Calculated properties

Task: estimate the r2SCAN result for an In atom (bonded to 6 O; 2.78 Å from the defect) at interstitial H (charge +1; as a hydroxyl; nearest metals Zn at 2.4 Å, In at 2.6 Å, In at 2.7 Å, In at 2.8 Å and In at 2.8 Å) in melt-quenched amorphous InGaZnO4 (quench rate 3 K/ps) (remark: not checked against measurements; a learned potential made the glass; without the cell's charged background, about 0.2 eV higher per unit of positive charge; with the core hole its sign may differ).
Answer: In 1s XPS binding energy shift (initial-state approximation) referenced to the mean of all In sites in the defect-free film 0.40 eV and initial-state indium 1s core-electron binding energy minus that of the same atom without the defect 0.03 eV